formula, case, method, remark, initial-state In 1s binding-energy shift (relative to its element's mean in the defect-free film) [eV], initial-state In 1s binding-energy shift (relative to the same atom without the defect) [eV]
amorphous indium gallium zinc oxide with an atomic ratio of In:Ga:Zn = 5:1:6, "In atom (bonded to 5 O; 3.74 Å from the defect) at an O vacancy (charge 0; the missing O was bonded to 1 In, 1 Ga and 1 Zn; nearest metals Zn at 1.5 Å, Ga at 1.7 Å, In at 2.7 Å, Zn at 3.2 Å and Zn at 3.4 Å)", r²SCAN, not checked against measurements; a learned potential made the glass; it may ionize in a larger cell; with the core hole its sign may differ, -0.08, -0.12
amorphous In-Ga-Zn oxide (In:Ga:Zn = 2:1:2), "In atom (bonded to 4 O and 1 H; to 5 O without the defect; 2.10 Å from the defect) at an O vacancy holding one H (charge +1; as H on metal; the missing O was bonded to 3 In; nearest metals In at 2.1 Å, In at 2.1 Å, In at 2.6 Å, In at 3.3 Å and Zn at 3.5 Å)", r²SCAN, "not checked against measurements; a learned potential made the glass; without the cell's charged background, about 0.2 eV higher per unit of positive charge; with the core hole its sign may differ", 0.63, 0.59
amorphous InGaZnO4, "In atom (bonded to 4 O; to 5 O without the defect; 2.74 Å from the defect) at an O vacancy (charge 0; the missing O was bonded to 2 In, 1 Ga and 1 Zn; nearest metals In at 1.8 Å, Zn at 1.9 Å, Ga at 2.2 Å, In at 2.7 Å and Zn at 3.2 Å)", r²SCAN, not checked against measurements; a learned potential made the glass; with the core hole its sign may differ, -0.08, 0.33
amorphous In-Ga mixed oxide with a molar In-to-Ga ratio of 3:1, "In atom (bonded to 6 O; 3.91 Å from the defect) at interstitial H (charge +1; as a hydroxyl; nearest metals In at 2.7 Å, In at 2.8 Å, In at 2.8 Å, In at 3.0 Å and In at 3.0 Å)", r²SCAN, "not checked against measurements; a learned potential made the glass; includes a lasting rearrangement of the glass; without the cell's charged background, about 0.2 eV higher per unit of positive charge; with the core hole its sign may differ", -0.06, 0.18
amorphous In-Ga mixed oxide with a molar In-to-Ga ratio of 1:1, "In atom (bonded to 5 O and 1 H; to 6 O without the defect; 2.03 Å from the defect) at interstitial H (charge -1; as H on metal; nearest metals Ga at 1.7 Å, In at 2.0 Å, In at 2.7 Å, Ga at 3.0 Å and In at 3.6 Å)", r²SCAN, "not checked against measurements; a learned potential made the glass; usually not the lowest form at this charge; without the cell's charged background, about 0.2 eV higher per unit of positive charge; with the core hole its sign may differ", 0.57, 0.47
amorphous In2O3, "In atom (bonded to 5 O and 1 H; to 6 O without the defect; 2.03 Å from the defect) at an O vacancy holding one H (charge +1; as H on metal; the missing O was bonded to 4 In; nearest metals In at 2.0 Å, In at 2.1 Å, In at 2.4 Å, In at 2.4 Å and In at 3.7 Å)", r²SCAN, "not checked against measurements; a learned potential made the glass; without the cell's charged background, about 0.2 eV higher per unit of positive charge; with the core hole its sign may differ", 0.51, 0.41
amorphous In-Ga-Zn oxide (In:Ga:Zn = 4:2:3), "In atom (bonded to 5 O; 3.77 Å from the defect) at interstitial H (charge -1; as a hydroxyl; nearest metals In at 2.6 Å, In at 2.7 Å, In at 3.0 Å, Zn at 3.0 Å and In at 3.2 Å)", r²SCAN, "not checked against measurements; a learned potential made the glass; metals trap two of the electrons, and in HSE06 such forms are almost never as stable as charge +1; without the cell's charged background, about 0.2 eV higher per unit of positive charge; with the core hole its sign may differ", 0.01, 0.12
amorphous In-Ga-Zn oxide (In:Ga:Zn = 2:1:1), "In atom (bonded to 5 O; 2.69 Å from the defect) at an O vacancy (charge +2; the missing O was bonded to 3 In and 1 Zn; nearest metals In at 2.2 Å, In at 2.6 Å, Zn at 2.7 Å, In at 2.7 Å and In at 3.3 Å)", r²SCAN, "not checked against measurements; a learned potential made the glass; includes a lasting rearrangement of the glass; without the cell's charged background, about 0.2 eV higher per unit of positive charge; with the core hole its sign may differ", 0.14, 0.26
amorphous In-Zn mixed oxide with a molar In-to-Zn ratio of 2:1, "In atom (bonded to 6 O; 3.68 Å from the defect) at an O vacancy holding one H (charge +1; as H on metal; the missing O was bonded to 3 In and 1 Zn; nearest metals Zn at 2.2 Å, In at 2.2 Å, In at 2.3 Å, In at 2.3 Å and Zn at 3.4 Å)", r²SCAN, "not checked against measurements; a learned potential made the glass; without the cell's charged background, about 0.2 eV higher per unit of positive charge; with the core hole its sign may differ", -0.20, -0.17
amorphous In-Zn oxide (In:Zn = 5:1), "In atom (bonded to 4 O and 1 H; to 5 O without the defect; 1.99 Å from the defect) at an O vacancy holding one H (charge -1; as H on metal; the missing O was bonded to 3 In; nearest metals In at 1.9 Å, In at 2.0 Å, In at 2.4 Å, In at 2.7 Å and Zn at 4.0 Å)", r²SCAN, "not checked against measurements; a learned potential made the glass; the structure isn't a minimum in HSE06; it may ionize in a larger cell; metals trap two of the electrons, and in HSE06 such forms are almost never as stable as charge +1; without the cell's charged background, about 0.2 eV higher per unit of positive charge; with the core hole its sign may differ", 0.40, 0.34
amorphous indium gallium zinc oxide with an atomic ratio of In:Ga:Zn = 2:3:1, "In atom (bonded to 5 O; 3.86 Å from the defect) at an O vacancy (charge +2; the missing O was bonded to 2 In, 1 Ga and 1 Zn; nearest metals Ga at 1.7 Å, Zn at 2.1 Å, In at 2.4 Å, In at 2.5 Å and In at 3.5 Å)", r²SCAN, "not checked against measurements; a learned potential made the glass; includes a lasting rearrangement of the glass; without the cell's charged background, about 0.2 eV higher per unit of positive charge; with the core hole its sign may differ", 0.23, 0.27
amorphous indium gallium zinc oxide with an atomic ratio of In:Ga:Zn = 10:1:1, "In atom (bonded to 5 O; 3.81 Å from the defect) at an O vacancy holding two H (charge 0; as two H on metals; the missing O was bonded to 3 In and 1 Zn; nearest metals In at 2.1 Å, In at 2.2 Å, Zn at 2.3 Å, In at 3.1 Å and In at 3.2 Å)", r²SCAN, not checked against measurements; a learned potential made the glass; with the core hole its sign may differ, -0.32, -0.52
amorphous In-Ga mixed oxide with a molar In-to-Ga ratio of 1:2, "In atom (bonded to 5 O; 2.94 Å from the defect) at interstitial H (charge +1; as a hydroxyl; nearest metals Ga at 2.5 Å, Ga at 2.6 Å, In at 2.7 Å, Ga at 2.7 Å and In at 2.9 Å)", r²SCAN, "not checked against measurements; a learned potential made the glass; includes a lasting rearrangement of the glass; without the cell's charged background, about 0.2 eV higher per unit of positive charge; with the core hole its sign may differ", 0.41, 0.14